DFT results

crystal; symmetry; case; theory; remark; result
Rb2NaMoCl6; Fm-3m; (110) surface; the study of adsorption in HSE06+D4 (starting from r²SCAN's structures); -; energy of adsorption of CO from the D4-corrected HSE06 hybrid functional -0.25 eV
La₂Mn₆CrRh₇O₂₄; R-3, No. 148; -; HSE06; -; calculated Eg 2.50 eV
BaTiTeO₆; P312, No. 149; -; r2SCAN; -; total magnetic moment per atom 0.00 Bohr magnetons per atom
CaMnGeO₄; Pnma, No. 62; -; HSE06; -; "maximum local magnetic moment 4.29 Bohr magnetons; saturation magnetization 0.00 T; energy by which FM order is favored over the best competing order -7 meV per magnetic atom"
Sr₁₉In₉N₉; C2/m, No. 12; -; r²SCAN+rVV10; the magnetic order is undecided; "maximum local magnetic moment 0.18 Bohr magnetons; saturation magnetization 0.00 T; unsigned degree of spin polarisation at EF 28 %; energy by which FM order is favored over the best competing order -4 meV per magnetic atom"
RhZn8Si7Sb16; I-4; (102) surface; PBEsol; -; surface energy 0.63 J m⁻²
Nd₂InTe; Cmcm, No. 63; -; r2SCAN; -; "D_calc 6.98 g/cc; ΔE vs. competing phases -13 meV atom⁻¹; density of states at the Fermi level 0.51 per eV per atom"
Ca₂InN; Cmcm, No. 63; (150) surface plane; LDA; -; work function Φ 3.18 eV
Ca₂NF; R-3m, No. 166; -; r2SCAN; -; volume per atom 15.3 Å3/atom
LaYTi₂O₆; Pmc2₁, No. 26; -; r²SCAN+U; -; total magnetic moment per atom 0.00 Bohr magnetons per atom
Ba3Ca2Si2N6; C2/c; -; r2SCAN; -; heat of formation -1.23 eV per atom
Ba₃Sr₄O₇; R-3m, No. 166; -; r2SCAN; -; heat of formation -2.87 eV per atom